formula & symmetry & case & theory & result \\
\hline
UFe3B2 & P6/mmm & neutral uranium vacancy, 36-atom simulation cell & LDA & density of states within about 0.4 eV of the Fermi level 1.018 states/eV per atom; net spin moment of the cell 0.001 μB; largest spin moment on one atom 0.000 μB \\
D022 NbAl3 & - & rhodium-for-aluminum substitution (site 2 of 2), substitution level 1/27 & r2SCAN+SOC & density of states within about 0.4 eV of the Fermi level 0.338 states/eV per atom \\
GaSbSe2Te & P3m1 & - & rev-vdW-DF2 & density of states within about 0.4 eV of the Fermi level 0.196 states/eV per atom \\
BaPt2Ga2 & I4/mmm & neutral Ga vacancy, 25-atom cell & HSE06 & density of states within about 0.4 eV of the Fermi level 0.421 states/eV per atom \\
Mg2Pt4AlSi3 & P-4m2 & neutral Al-on-Mg antisite, 40-atom cell & r2SCAN & density of states within about 0.4 eV of the Fermi level 0.378 states/eV per atom \\
Ca2Ag5Zn5 & Pmmm & neutral calcium antisite on the silver site (next to 5 Ag, 3 Ca and 4 Zn), 24-atom simulation cell & MS1 & density of states within about 0.4 eV of the Fermi level 0.403 states/eV per atom \\
ScHf2ZrN4 & P2/m & neutral Sc vacancy, 32-atom cell & r2SCAN+SOC & density of states within about 0.4 eV of the Fermi level 0.242 states/eV per atom \\
La4PtSeS2 & P2/m & nitrogen-for-sulfur substitution (site 1 of 2), substitution level 1/8 & r2SCAN & density of states within about 0.4 eV of the Fermi level 0.641 states/eV per atom \\
Ti5Ge3 & Fmmm & neutral germanium vacancy (9-fold site), 32-atom simulation cell & r2SCAN+D3(BJ)-ATM & density of states within about 0.4 eV of the Fermi level 1.028 states/eV per atom \\
Sn5Ge5Si2 & Cm & - & HSEsol & density of states within about 0.4 eV of the Fermi level 0.037 states/eV per atom \\
Ti2TaSb & P4_2/mmc & neutral antimony vacancy, 32-atom simulation cell & PBEsol & density of states within about 0.4 eV of the Fermi level 1.369 states/eV per atom \\
TiPdNi4 & F-43m & neutral titanium antisite on the palladium site, 24-atom simulation cell & OFR2 & density of states within about 0.4 eV of the Fermi level 0.940 states/eV per atom \\